First-principles data

[r2SCAN on r2SCAN+rVV10 geometries] hydroxylated (-111) face of monoclinic-phase ZrO2 bearing 4.5 bridging OH groups per square nanometer, intact adsorbed butanal, coverage 0.75 per nm² (remark: a bond of the surface opens): shift of the vacuum level by the adsorbate (relative to the adsorbate-free surface) = -0.19 eV
[r2SCAN on r2SCAN+rVV10 geometries] (0001)-oriented crystalline SiO2 (α-quartz) with 9.7 geminal surface hydroxyls per nm², adsorbed product of the step O-H* + SiH3(NiPr2) → O-SiH3* + HNiPr2, coverage 0.70 per nm² (remark: the product may have lower forms): shift of the vacuum level by the adsorbate (relative to the adsorbate-free surface) = -0.13 eV
[r2SCAN on r2SCAN+rVV10 geometries] (001) facet of monoclinic-phase HfO2, fluorinated to 7.6 bridging F per nm², reacted Si(OEt)4 (split into C6H15O3Si (on Hf and O) and C2H5O (on Hf)), coverage 0.95 per nm² (remark: one of several forms of this termination; the surface is metastable, as it has a lower form; other products may be lower): shift of the vacuum level by the adsorbate (relative to the adsorbate-free surface) = -1.14 eV
[r2SCAN on r2SCAN+rVV10 geometries] amorphous Al2O3 with 7.2 F per nm², intact adsorbed MgCp2, coverage 0.90 per nm² (remark: one small patch, and a learned potential made the glass; the surface is metastable, as it has a lower form; partly dissociated, with a bond stretched by over 18%; a bond of the surface opens): shift of the vacuum level by the adsorbate (relative to the adsorbate-free surface) = -1.10 eV
[r2SCAN on r2SCAN+rVV10 geometries] β-Si3N4 (0001) facet functionalized with OH at 6.0/nm² and NH at 6.0/nm², intact adsorbed AlMe2Cl, coverage 0.67 per nm² (remark: the surface is metastable, as it has a lower form; a bond of the surface opens): shift of the vacuum level by the adsorbate (relative to the adsorbate-free surface) = 0.51 eV
[r2SCAN on r2SCAN+rVV10 geometries] 2×1-reconstructed Si(100) slab with both atoms of every dimer singly Br-terminated, reacted GaMe3 (split into C2H6BrGa (with Br from the slab, with no bond to the surface) and CH3 (on Si)), coverage 0.85 per nm² (remark: other products may be lower): shift of the vacuum level by the adsorbate (relative to the adsorbate-free surface) = -0.14 eV
[r2SCAN on r2SCAN+rVV10 geometries] clean Ge(100)-p(2×2) with buckled dimers, intact adsorbed Ti(NMe2)4, coverage 0.78 per nm²: shift of the vacuum level by the adsorbate (relative to the adsorbate-free surface) = -1.49 eV
[r2SCAN on r2SCAN+rVV10 geometries] AlN(10-10) slab with each top Al terminated by a single NH2 and each top N by a single H, intact adsorbed GaMe3, coverage 1.08 per nm²: shift of the vacuum level by the adsorbate (relative to the adsorbate-free surface) = 0.97 eV
[r2SCAN on r2SCAN+rVV10 geometries] GaN(10-10), with one F on each top Ga and one H on each top N, reacted MoO2Cl2 (turned into Cl2FMoO2 (with F from the slab, on F and Ga)), coverage 1.01 per nm² (remark: other products may be lower): shift of the vacuum level by the adsorbate (relative to the adsorbate-free surface) = 0.47 eV
[r2SCAN on r2SCAN+rVV10 geometries] fluorinated wurtzite ZnO(10-10), with 11.9 F per nm², reacted GaMe3 (split into C2H6Ga (on F and O) and CH3 (on Zn)), coverage 0.75 per nm² (remark: the surface is metastable, as it has a lower form; other products may be lower): shift of the vacuum level by the adsorbate (relative to the adsorbate-free surface) = -0.71 eV